Calculated properties

tin(IV) selenide [R$\bar{3}$m], isolated sheet, thickness 1 layer by PBEsol+D3(BJ) → electron affinity 5.06 eV; vs experiment: SnSe2 (P-3m1): electron affinity 5.18 eV (n-type)
LaYAu4 [P4/mmm], (101) surface, 10.4 Å film by r2SCAN+rVV10 → surface energy 1.41 J/m²
ordered ZrRhSb$_{0.75}$As$_{0.25}$ [P$\bar{4}$3m] by GAM → birefringence (extraordinary less ordinary index) 0.000
Cs3RbBr4F4 [Amm2] by r²SCAN → shear modulus (Hill average) 7.77 GPa, Young's modulus (Hill average) 20.69 GPa, energy of mixing from RbBrF and CsBrF in the I4/mmm structure 5.488 meV/atom, Poisson's ratio (Hill average) 0.332, longitudinal speed of sound in a polycrystal 2.755 km/s, transverse speed of sound in a polycrystal 1.383 km/s
GaAuCa$_2$(110) [Fm$\bar{3}$m], 7.6 Å slab by HSE → work function 3.31 eV
AlNi$_2$Mg(110) [Fm$\bar{3}$m], 4.1 Å slab by BLYP → density of states within about 0.2 eV of the Fermi level 0.611 states/eV per atom
IrB [P63/mmc] by GGA-PBEsol → density of states within about 0.4 eV of the Fermi level 0.147 states/eV per atom
Ag$_3$CuNi$_4$Co$_4$Al$_4$ [Immm] by r²SCAN → density of states within about 0.4 eV of the Fermi level 0.628 states/eV per atom, spin polarisation near the Fermi level -45.24 %, largest spin moment on one atom 1.360 μB
CsNaTiO3 [Cmcm], P substituting for O (6-fold site), 1 in 18 by r²SCAN → net spin moment of the cell 1 μB, largest spin moment on one atom 0.477 μB
Bi2S2Te [R3m], sheet, 1 layer by r2SCAN+D3(BJ) → cleavage energy 0.34 J/m²
Al$_3$NiFe$_2$ [P4/mmm], Zn substitutional on Al (Zn$_\text{Al}$) (next to 6 Al, 4 Fe and 4 Ni), 1-in-12 replacement by GGA-PBEsol → density of states within about 0.4 eV of the Fermi level 0.808 states/eV per atom, spin polarisation near the Fermi level -42.63 %, net spin moment of the cell 4.269 μB, largest spin moment on one atom 0.697 μB
TiCu$_4$SiSe$_2$Te$_4$ [Cm] by MACE-MPA-0 (machine-learned potential) (remark: doubtful: the cell and its end members may not have kept one structure) → energy of mixing from Cu2TiSeTe2 and Cu2SiSeTe2 in the Cmc21 structure 43.35 meV/atom
BiInCuCo(110) [Pmc2$_1$], 16.1 Å slab by r²SCAN → density of states within about 0.2 eV of the Fermi level 0.454 states/eV per atom, spin polarisation near the Fermi level -26.36 %, largest spin moment on one atom 1.623 μB
strontium carbonate [Imm2], B substitutional on C (B$_\text{C}$), 1-in-8 replacement by GGA-PBEsol → net spin moment of the cell 1 μB, largest spin moment on one atom 0.228 μB
ordered Si$_{0.5}$Sn$_{0.5}$ [Pmna], Al substitutional on Sn (Al$_\text{Sn}$), 1-in-16 replacement by MS-B86bl → density of states within about 0.4 eV of the Fermi level 0.092 states/eV per atom
CoSnGe(110) [F$\bar{4}$3m], 6.2 Å slab by HSE (remark: doubtful) → work function 4.66 eV
Mg2Zn5S7 [R3m], neutral Zn vacancy (site 1 of 5), 42-atom cell, from the pure elements by r2SCAN+D4 (remark: doubtful: it includes the strain energy of another functional's geometry) → formation energy 4.94 eV
Hf$_3$O(11$\bar{2}$0) [P6$_3$22], 5.5 Å slab by GGA-PBEsol → density of states within about 0.2 eV of the Fermi level 0.924 states/eV per atom
SnGaAg$_{14}$ [Amm2], neutral vacancy on the Ag sublattice (V$_\text{Ag}$) (site 4 of 7), 32-atom supercell, referenced to the pure elements by r²SCAN → formation energy 0.78 eV
ordered In$_{0.5}$Ga$_{0.5}$P$_{0.875}$As$_{0.125}$ [P1], neutral vacancy on the P sublattice (V$_\text{P}$) (site 3 of 7), 32 atoms/cell by r²SCAN → theoretical widest gap near the Fermi level 0.698 eV, theoretical gap between filled and empty levels 0.000 eV
Mg3Cd3S2Se4 [P3m1] by GAM → theoretical widest gap near the Fermi level 1.333 eV, theoretical gap between filled and empty levels 1.333 eV
Ru$_3$WGe$_4$ [R3] by SCAN → density of states within about 0.4 eV of the Fermi level 0.584 states/eV per atom
ZnLaPS(11$\bar{2}$0) [R$\bar{3}$m], 10.8 Å slab by HSE → surface energy 0.51 J/m²
SnIrBaGe(100) [P4/nmm], 8.4 Å slab by DFT-LDA (remark: doubtful) → density of states within about 0.2 eV of the Fermi level 0.410 states/eV per atom